Calculated properties

crystal  system  functional  remark  average initial-state O 1s core-level binding energy shift relative to the same atoms in the defect-free structure [eV]
amorphous oxide with a metal composition of In:Ga:Zn = 1:4:1  12 O atoms (those within 4 Å of the defect) at an O vacancy (charge 0; the missing O was bonded to 3 Ga; nearest metals Ga at 1.5 Å, Ga at 1.6 Å, Ga at 2.6 Å, Ga at 3.5 Å and Zn at 3.5 Å)  DFT (r2SCAN)  not checked against measurements; a learned potential made the glass  0.00